{"compound": "Co3Zn", "space_group": "P4/mmm", "system": "(110) surface, 3.6 Å film", "method": "r2SCAN", "mean distance to the nearest neighbour [Å]": 2.412, "distance between the film's outermost nuclei [Å]": 2.143, "shortest distance between two atoms [Å]": 2.364}